Simulation summary

crystal; symmetry; theory; result
Ba3Np2PuO9; C2/m; DFT (r2SCAN); "absolute local spin moment on Np including SOC 2.39 Bohr magnetons; absolute local spin moment on Pu including SOC 3.38 Bohr magnetons"
Cs4Mn3SnBr12; Im-3m; r2SCAN+U+rVV10; absolute local spin moment on Mn including SOC 4.50 Bohr magnetons
Sr3CoPtO6; C2/c; r2SCAN+U; "absolute local spin moment on Co including SOC 2.61 Bohr magnetons; total spin magnetic moment with spin-orbit coupling 3.00 μB per formula unit"
TlNp2Br8; P-1; r2SCAN+rVV10; "absolute local spin moment on Np including SOC 3.25 Bohr magnetons; total spin magnetic moment with spin-orbit coupling 6.75 μB per formula unit"
Rb2BiTe2; Cmc21; r2SCAN+rVV10; absolute local spin moment on Bi including SOC 0.17 Bohr magnetons
Sc2PuS4; Cmcm; DFT (r2SCAN); absolute local spin moment on Pu including SOC 4.79 Bohr magnetons
FePtCu; P21/m; DFT (r2SCAN); "absolute local spin moment on Fe including SOC 3.18 Bohr magnetons; absolute local spin moment on Pt including SOC 0.29 Bohr magnetons; total spin magnetic moment with spin-orbit coupling 3.34 μB per formula unit"
ZnRhSnS4; Imma; DFT (r2SCAN); absolute local spin moment on Rh including SOC 0.35 Bohr magnetons
NaSr2OsO6; P21/c; DFT (r2SCAN); "absolute local spin moment on Os including SOC 0.40 Bohr magnetons; total spin magnetic moment with spin-orbit coupling 0.95 μB per formula unit"
HgH2F5; P1; r2SCAN+rVV10; absolute local spin moment on Hg including SOC 0.31 Bohr magnetons
Cs4AmO5; I4; DFT (r2SCAN); absolute local spin moment on Am including SOC 2.76 Bohr magnetons
Ti4TaCo; Cmmm; DFT (r2SCAN); "absolute local spin moment on Ta including SOC 0.20 Bohr magnetons; absolute local spin moment on Co including SOC 1.46 Bohr magnetons; total spin magnetic moment with spin-orbit coupling 1.24 μB per formula unit"
Sr3Ni2PuO9; P-3m1; r2SCAN+U; "absolute local spin moment on Ni including SOC 1.43 Bohr magnetons; absolute local spin moment on Pu including SOC 1.36 Bohr magnetons; total spin magnetic moment with spin-orbit coupling 3.93 μB per formula unit"
C10H40Mn2N10S6Sn2; P-1; r2SCAN+rVV10; absolute local spin moment on Mn including SOC 4.24 Bohr magnetons
Fr2UF7; C2/c; r2SCAN+U; absolute local spin moment on U including SOC 0.80 Bohr magnetons
Ti6WCo5; Immm; DFT (r2SCAN); "absolute local spin moment on Ti including SOC 0.32 Bohr magnetons; absolute local spin moment on Co including SOC 1.31 Bohr magnetons; total spin magnetic moment with spin-orbit coupling 3.06 μB per formula unit"
Mn2Co2Ir2GaAl; P-4m2; DFT (r2SCAN); "absolute local spin moment on Mn including SOC 3.55 Bohr magnetons; absolute local spin moment on Co including SOC 1.48 Bohr magnetons"
TaCrB3; Cmcm; DFT (r2SCAN); absolute local spin moment on Cr including SOC 1.61 Bohr magnetons
Ba2Ag5AmS6; C2/m; DFT (r2SCAN); "absolute local spin moment on Am including SOC 5.68 Bohr magnetons; total spin magnetic moment with spin-orbit coupling 5.84 μB per formula unit"
U2W3Si4; P21/c; DFT (r2SCAN); "absolute local spin moment on U including SOC 1.70 Bohr magnetons; total spin magnetic moment with spin-orbit coupling 4.00 μB per formula unit"
Mn2Pt9In; P4/mmm; DFT (r2SCAN); "absolute local spin moment on Mn including SOC 4.05 Bohr magnetons; total spin magnetic moment with spin-orbit coupling 9.00 μB per formula unit"
Li3Bi2NpSe6; C2/m; DFT (r2SCAN); absolute local spin moment on Np including SOC 3.58 Bohr magnetons
Li2SrUF8; I-4; r2SCAN+U; "absolute local spin moment on U including SOC 1.59 Bohr magnetons; total spin magnetic moment with spin-orbit coupling 1.88 μB per formula unit"
Hg3MnS4; Pmn21; r2SCAN+rVV10; absolute local spin moment on Mn including SOC 4.14 Bohr magnetons
NaAgPuCl6; P-31c; r2SCAN+U; "absolute local spin moment on Pu including SOC 3.72 Bohr magnetons; total spin magnetic moment with spin-orbit coupling 3.86 μB per formula unit"
PtGaO4; I41md; DFT (r2SCAN); "absolute local spin moment on Pt including SOC 0.26 Bohr magnetons; absolute local spin moment on O including SOC 0.13 Bohr magnetons; total spin magnetic moment with spin-orbit coupling 0.89 μB per formula unit"
Li4Pu3AsS8; R-3m; DFT (r2SCAN); "absolute local spin moment on Pu including SOC 4.52 Bohr magnetons; total spin magnetic moment with spin-orbit coupling 14.55 μB per formula unit"
LiGaPaBr6; P-31c; r2SCAN+rVV10; "absolute local spin moment on Pa including SOC 0.90 Bohr magnetons; total spin magnetic moment with spin-orbit coupling 0.93 μB per formula unit"
Fe2Pd8Au; Immm; DFT (r2SCAN); "absolute local spin moment on Fe including SOC 3.55 Bohr magnetons; total spin magnetic moment with spin-orbit coupling 9.14 μB per formula unit"
Np2Pu3NbN6; C2/m; DFT (r2SCAN); "absolute local spin moment on Np including SOC 2.51 Bohr magnetons; absolute local spin moment on Pu including SOC 4.07 Bohr magnetons; absolute local spin moment on N including SOC 0.10 Bohr magnetons"
MnPtTe4; C2/m; r2SCAN+rVV10; absolute local spin moment on Mn including SOC 3.77 Bohr magnetons
Cr2Rh3Ir3; Pmmm; DFT (r2SCAN); "absolute local spin moment on Cr including SOC 2.45 Bohr magnetons; absolute local spin moment on Rh including SOC 0.34 Bohr magnetons; absolute local spin moment on Ir including SOC 0.36 Bohr magnetons; total spin magnetic moment with spin-orbit coupling 2.86 μB per formula unit"